* an adlayer of CH3O on Rh(211), 1.07 nm² cell: optB88-vdW//rev-vdW-DF2 (remark: the surface itself rearranges; at best metastable in rev-vdW-DF2) mean formation energy per adsorbate (13.1 per nm², against CH4(g), H2O(g) and H2(g)) 1.52 eV
* hexagonal MoSi2(10-11) slab with a layer of Mo adatoms on its Si-terminated surface, simulation cell of 1.07 nm² in the surface plane: rev-vdW-DF2 (remark: not checked against measurements) mean formation energy per adsorbate (0.9 per nm², against Mo(s)) 1.08 eV
* F-covered NbSi2(10-12) surface with Si termination (atomic F adlayer), simulation cell of 1.53 nm² in the surface plane: r²SCAN+rVV10//rev-vdW-DF2 (remark: not checked against measurements; the surface itself rearranges; lies above a mixture of thinner and denser layers in rev-vdW-DF2) mean formation energy per adsorbate (5.9 per nm², against F2(g)) -4.22 eV
* an adlayer of N(CH3)2 on Ni/Si-terminated NiSi(111), 1.16 nm² cell: optB88-vdW//rev-vdW-DF2 (remark: not checked against measurements) mean formation energy per adsorbate (0.9 per nm², against CH4(g), NH3(g) and H2(g)) 0.56 eV, mean formation energy per adsorbate (1.7 per nm², against CH4(g), NH3(g) and H2(g)) 0.56 eV, mean formation energy per adsorbate (2.6 per nm², against CH4(g), NH3(g) and H2(g)) 0.56 eV, mean formation energy per adsorbate (3.5 per nm², against CH4(g), NH3(g) and H2(g)) 0.68 eV, mean formation energy per adsorbate (4.3 per nm², against CH4(g), NH3(g) and H2(g)) 0.82 eV, mean formation energy per adsorbate (5.2 per nm², against CH4(g), NH3(g) and H2(g)) 1.03 eV